With ωB97M-V without VV10//ωB97X-D3(BJ), we obtain for gaseous ReH3 (name: rhenium trihydride) (remark: a ground state's spin is unsure) a molecular dipole moment of 0.02 D.

Calculations on gaseous ZnMe(acac) (acac: acetylacetonato) with PBE0-D3(BJ) yield a μ of 3.01 D, a highest occupied molecular orbital eigenvalue, ε_HOMO of -6.94 eV, a calculated E_LUMO − E_HOMO of 5.56 eV, a zero-point vibrational energy of 388.9 kJ/mol, a standard molar entropy S°_m(298 K) of 451 J/(mol K) and an ω of the strongest IR band (harmonic) of 1654 cm-1.

Calculations on gaseous GaCl2(NMe2) (name: dichloro(dimethylamido)gallium) with ωB97M-V without VV10//ωB97X-D3(BJ) yield a molecular dipole moment of 2.61 D.

With ωB97X-D3(BJ), we obtain for gaseous MoO(OH)2Br2 a molecular dipole moment of 1.82 D.

With scalar-relativistic r2SCAN, we obtain for a neutral Cl atom interacting with a neutral Au atom in vacuum (lowest state identified, negative values mean the gold end is negative) a dipole moment μ at an interatomic distance of 0.7 Å of -1.09 D, a dipole moment μ at an interatomic distance of 0.8 Å of -1.18 D, a dipole moment μ at an interatomic distance of 0.9 Å of 0.30 D, a dipole moment μ at an interatomic distance of 1 Å of 1.12 D, a dipole moment μ at an interatomic distance of 1.1 Å of 1.56 D and a dipole moment μ at an interatomic distance of 1.2 Å of 1.79 D.

With PBE0-D3(BJ), we obtain for gaseous GeCl2(NH3) a μ of 5.50 D, a highest occupied molecular orbital eigenvalue, ε_HOMO of -7.18 eV, a calculated E_LUMO − E_HOMO of 6.04 eV, a zero-point vibrational energy of 107.6 kJ/mol, a standard molar entropy S°_m(298 K) of 355 J/(mol K) and an ω of the strongest IR band (harmonic) of 1206 cm-1.

With scalar-relativistic r2SCAN, we obtain for a neutral Nb atom interacting with a neutral Lu atom in vacuum (lowest state identified, negative values mean the lutetium end is negative) a dipole moment μ at an interatomic distance of 1.4 Å of -0.02 D, a dipole moment μ at an interatomic distance of 1.5 Å of 0.30 D, a dipole moment μ at an interatomic distance of 1.6 Å of 0.61 D, a dipole moment μ at an interatomic distance of 1.8 Å of 1.02 D, a dipole moment μ at an interatomic distance of 2 Å of -0.19 D and a dipole moment μ at an interatomic distance of 2.2 Å of -0.10 D.

Calculations on gaseous RuO3(OSi(OSiH3)3)(NH2) with ωB97X-D3(BJ) (remark: a species has a lower, rearranged form) yield a molecular dipole moment of 2.51 D.

With scalar-relativistic r2SCAN, we obtain for a neutral H atom interacting with a neutral Ag atom in vacuum (lowest state identified, negative values mean the silver end is negative) a dipole moment μ at an interatomic distance of 0.25 Å of 0.54 D, a dipole moment μ at an interatomic distance of 0.3 Å of 0.63 D, a dipole moment μ at an interatomic distance of 0.35 Å of 0.70 D, a dipole moment μ at an interatomic distance of 0.4 Å of 0.75 D, a dipole moment μ at an interatomic distance of 0.45 Å of 0.78 D and a dipole moment μ at an interatomic distance of 0.5 Å of 0.81 D.

Calculations on gaseous GeCl2(C2H4) (name: dichloro(ethylene)germanium) with ωB97M-V without VV10//ωB97X-D3(BJ) yield a molecular dipole moment of 3.38 D.

Calculations on a neutral Ru atom interacting with a neutral Cd atom in vacuum (lowest state identified, negative values mean the cadmium end is negative) with scalar-relativistic r2SCAN yield a dipole moment μ at an interatomic distance of 1.4 Å of -3.00 D, a dipole moment μ at an interatomic distance of 1.5 Å of -2.34 D, a dipole moment μ at an interatomic distance of 1.6 Å of -1.51 D, a dipole moment μ at an interatomic distance of 1.8 Å of -1.03 D, a dipole moment μ at an interatomic distance of 2 Å of -0.63 D and a dipole moment μ at an interatomic distance of 2.2 Å of -0.15 D.

Calculations on gaseous Fe(CO)3(N2) (name: tricarbonyl(dinitrogen)iron) with ωB97M-V without VV10//ωB97X-D3(BJ) yield a molecular dipole moment of 2.71 D.